First-principles data

HSE12 gives Se substituting for P in MnFe4B2P in Fmmm (1 in 4) a net spin magnetization integrated over the cell of 52.7 Bohr magnetons and a maximum spin magnetic moment on a single atom of 3.181 Bohr magnetons. HSE06 gives the (010) surface of CoSn4 in Ccce (11.5 Å film) (remark: doubtful: it includes the strain energy of another functional's geometry) a surface energy σ of 0.61 J/m2.